Calculated properties

Formula & Space group & Functional & States at Fermi level with spin-orbit coupling [per eV per atom] \\
\hline
orthorhombic WMo$_{2}$Fe & Cmmm & r²SCAN & 0.51 \\